Calculated properties

We ran DFT-r2SCAN on orthorhombic ScAl$_{2}$N$_{3}$ (Cmc2$_{1}$) and found that its ρ$_{calc}$ is 3.39 g cm⁻³, its E$_{compound}$ − E$_{competing}$ phases is 119 meV per atom and its cohesive energy of the solid is 5.96 eV/atom. We ran r2SCAN+rVV10 on cubic PtPbBi (P2$_{1}$3) and found that its cell volume per atom is 25.5 A^3/atom. We ran DFT-r2SCAN on monoclinic HfMoSb$_{4}$ (Cm) and found that its cell volume per atom is 23.1 A^3/atom. We ran r2SCAN+rVV10 on monoclinic sodium tin bromide (Cm) and found that its heat of formation is -1.18 eV/atom.